Computed values

We ran rev-vdW-DF2 on the reaction chd* → cyclo[CH2CHCHCHCHCH]* + H* on Ru(0001) precovered with 1.9 chd per nm² (1.59 nm² cell, chd: 1,3-cyclohexadiene) (remark: this method missed its lab check on clean surfaces' barriers; the clean surface's cell may differ in width) and found that its E_TS(covered) − E_TS(clean), both relative to the gas phase is 0.55 eV.